DFT results

- tetragonal ZnGeAs2(100) with a cubic CuBr(100) overlayer, lattice match 2: r2SCAN+rVV10 with HSE06 band edges (remark: not checked against measurements) valence offset (film less substrate) -0.37 eV, conduction offset (film less substrate) 0.80 eV
- Ru(0001)/Ti-terminated Ti5Si3(0001) (Mn5Si3 structure): r2SCAN+rVV10 (remark: this method failed its lab check) work of separation 4.78 J/m², work of adhesion (at most twice the metal's surface energy) 4.78 J/m², contact angle 62 degrees
- orthorhombic Ru2Si(010) on top of tetragonal NbP(103): r2SCAN+rVV10 work of separation 3.44 J/m², shortest distance across 2.28 Å, contact potential -0.12 eV
- La0.6Si0.4O1.03N0.44–GaN interface: dielectric-dependent PBE0 (remark: a learned potential made the glass) calculated insulator gap 4.412 eV